Formula & System & Functional & Remark & Result \\
\hline
hydroxylated m-HfO$_2$($\bar{1}$11) (2.3 terminal OH/nm², 2.3 bridging OH/nm²) & reaction Ru(tmm)(CO)3 → RuC7H6O3* (in which the surface's O-H bond parts; Ru(tmm)(CO)3 = tricarbonyl(trimethylenemethane)ruthenium) at a full inhibitor layer of (dimethylamino)trimethylsilane (bound by SiMe3(NMe2) + H* → SiC3H9* + C2H7N; 3.1 per nm²), at a gas pressure of 10 Pa, in a 1.31 nm² simulation cell & transition-state theory on HSE06-D3(BJ)//r²SCAN+rVV10 & not checked against measurements; a higher saddle may lie on the way; with estimated vibrations & k$_B$ T² d ln k/dT for the reaction from the adsorbed state at 250 °C 3.48 eV; log10 of the first-order rate constant for reaction of the adsorbed species, in s⁻¹, at 250 °C -22.1; log10 of the forward rate per site in s⁻¹ at 250 °C, ignoring the reverse reaction -32.1 \\
clean Ru(0001) & reaction Ru(EtCp)2 → C14H17Ru* + H* (by C-H scission; Ru(EtCp)2 = bis(ethylcyclopentadienyl)ruthenium) at a full inhibitor layer of p-toluidine (bound by toluidine → C7H8N* + ½ H2; 1.9 per nm²), less one molecule per cell,, at a gas pressure of 10 Pa, in a 1.57 nm² simulation cell & transition-state theory on optB88-vdW//r²SCAN+rVV10 & not checked against measurements; a higher saddle may lie on the way; with estimated vibrations & k$_B$ T² d ln k/dT for the reaction from the adsorbed state at 250 °C 1.14 eV; log10 of the first-order rate constant for reaction of the adsorbed species, in s⁻¹, at 250 °C 2.1; log10 of the back-reaction rate constant in s⁻¹ at 250 °C 5.3; log10 of the reaction probability per surface collision at 250 °C 0.0 \\
bare TiN(100) & reaction [CH3O3S]* + Mo(CO)6 → [CH3O3S]Mo(CO)5* + CO at a full inhibitor layer of methanesulfonic acid (bound by MeSO3H → CH3SO3* + ½ H2; 5.6 per nm²), less one molecule per cell,, 1.78 nm² cell, gas at 10 Pa & transition-state theory on optB88-vdW//r²SCAN+rVV10 & not checked against measurements; with estimated vibrations & k$_B$ T² d ln k/dT for the reaction from the adsorbed state at 250 °C 1.35 eV; log10 of the first-order rate constant for reaction of the adsorbed species, in s⁻¹, at 250 °C -2.3; log10 of the back-reaction rate constant in s⁻¹ at 250 °C 4.7; E$_a$,des of the gaseous product at 250 °C (Arrhenius) 0.93 eV; lg(k$_{des}$/s⁻¹) for gaseous product desorption, T = 250 °C 8.4; log10 of the reaction probability per surface collision at 250 °C -10.3 \\
methylated amorphous SiO2 (a model of SiOCH), with 2.8 Si-CH3 and 1.4 OH per nm², carrying the product of O-H* + Ru(dmpd)2 → O-Ru(dmpd)* + Hdmpd & reaction Ru(dmpd)* + H2 → RuH* + Hdmpd, at a gas pressure of 10 Pa, in a 1.45 nm² simulation cell & transition-state theory on ωB97M-V//r²SCAN+rVV10 & not checked against measurements; a spin crossing wasn't calculated; one patch of a glass that a learned potential made; the precursor's own reaction is doubtful; the slab may have a lower form & k$_B$ T² d ln k/dT for the reaction from the adsorbed state at 250 °C 0.40 eV; log10 of the first-order rate constant for reaction of the adsorbed species, in s⁻¹, at 250 °C 8.6; log10 of the back-reaction rate constant in s⁻¹ at 250 °C 11.6; log10 of the forward rate per site in s⁻¹ at 250 °C, ignoring the reverse reaction 3.1 \\